We ran HSE06+D3 on C3FN in P21/m and found that its avg. 1NN shell distance (F site) is 1.261 Å.

When RbPF6 in C2/m is calculated with PBEsol, the avg. 1NN shell distance (F site) is 1.626 Å.